Computed values

formula & space group & case & method & remark & work function [eV] \\
\hline
CoPd$_{4}$Ni$_{3}$(11-20) slab & P3m1, trigonal & t$_{film}$ = 3.9 Å & HSE06 hybrid DFT & - & 4.34 \\
Zr$_{6}$GeSb$_{2}$(10-10) slab & P-62m, hexagonal & t$_{film}$ = 19.5 Å & r2SCAN+SOC & - & 3.75 \\
Nb8In & I4/mmm & (110) surface, 13.9 Å film & rMS-RPBEl & - & 4.35 \\
ScPtSn & - & (10-10) film, about 8 Å thick & DFT (PBEsol) & - & 4.76 \\
MgZrPtAg & F-43m & (110) surface, 9.3 Å film & HSE06 hybrid DFT & - & 3.90 \\
Cr$_{3}$Pd$_{2}$ & - & (110) film, thickness t ≈ 8 Å & DFT (PBEsol) & - & 4.90 \\
ordered WS$_{1.5}$Te$_{0.5}$ & - & Ta$_\text{W}$ defect (next to 5 S and 1 Te) in a sheet, 1-in-12 replacement & r2SCAN meta-GGA & doubtful & 5.83 \\
MgCu$_{2}$Zn$_{4}$(0001) slab & R-3m, rhombohedral & t$_{film}$ = 18.5 Å & DFT (PBEsol) & - & 3.94 \\
NbWPd$_{2}$Si$_{2}$(010) slab & P2$_{1}$/m, monoclinic & t$_{film}$ = 5.5 Å & r2SCAN meta-GGA & - & 4.55 \\
Mo$_{2}$CoNiSi$_{2}$(11-20) slab & R3m, rhombohedral & t$_{film}$ = 5.8 Å & DFT (PBEsol) & - & 4.71 \\
Pu$_{2}$Rh$_{2}$In(100) slab & P4/mbm, tetragonal & t$_{film}$ = 11.1 Å & r2SCAN meta-GGA & - & 2.99 \\
Pt3Au2 & - & (0001) film, about 12 Å thick ({111} on the underlying cubic axes) & DFT (PBEsol) & - & 6.04 \\
PdAgS$_{4}$(010) slab & P2/c, monoclinic & t$_{film}$ = 3.9 Å & HSE06 hybrid DFT & - & 5.54 \\
ordered Zr$_{0.5}$Ti$_{0.5}$As(11-20) slab & R3m, rhombohedral & t$_{film}$ = 3.7 Å & DFT (PBEsol) & - & 4.37 \\
Sc$_{2}$AsTe(11-20) slab & P6$_{3}$/mmc, hexagonal & t$_{film}$ = 3.9 Å & HSE06 hybrid DFT & - & 4.03 \\
Ca$_{2}$Mg$_{4}$Zn & - & (0001) film, film thickness ~15 Å, plane indexed on the ordered lattice, Li replacing the outermost Mg atoms & DFT-LDA & - & 3.45 \\